VFe4 in I4/m by r²SCAN → worst-axis ρ_0λ 14.7 ×10⁻¹⁶ Ω m², spin polarization P of the electric current 16 %